Computed values

rev-vdW-DF2//r2SCAN+rVV10 run on methylated amorphous SiO₂ with 2.8 Si-CH₃/nm² and 1.4 OH/nm² (model of SiOCH), reaction Ru(tmm)(CO)3 → Ru(tmm)(CO)2* + CO (Ru(tmm)(CO)3 = tricarbonyl(trimethylenemethane)ruthenium) at a full inhibitor layer of 1,3-diisopropylimidazol-2-ylidene (bound by IiPr + H* → C9H17N2*; 0.7 per nm²), 1.45 nm² supercell (remark: not checked against measurements; one patch of a glass that a learned potential made; the slab may have a lower form) finished: reaction energy from the separated reactants to the adsorbed products = 0.34 eV, overall reaction energy, separated reactants to separated products = 0.48 eV
r2SCAN+rVV10 run on TiN (100), bare, reaction [C6H6N]* + ZrCl4 → Cl* + [C6H6N]ZrCl3 at a full inhibitor layer of aniline (bound by aniline → C6H6N* + ½ H2; 4.5 per nm²), 1.78 nm² supercell (remark: not checked against measurements; in the adsorbed product the ligand only bridges to the surface) finished: reaction energy from the separated reactants to the adsorbed products = 0.38 eV
HSE06-D3(BJ)//r2SCAN+rVV10 run on amorphous HfO₂ film surface with an areal OH density of 6.7/nm², reaction Hf(NMe2)4 → HfC8H24N4(H)* (in which the surface's O-H bond parts, with what it took from the surface in brackets; Hf(NMe2)4 = tetrakis(dimethylamido)hafnium) at a full inhibitor layer of butyl(dimethylamino)dimethylsilane (bound by SiMe2(nBu)(NMe2) + H* → SiC6H15* + C2H7N; 2.5 per nm²), 1.19 nm² supercell (remark: not checked against measurements; a product has no bond to the surface, and might desorb; one patch of a glass that a learned potential made) finished: reaction energy from the separated reactants to the adsorbed products = -0.04 eV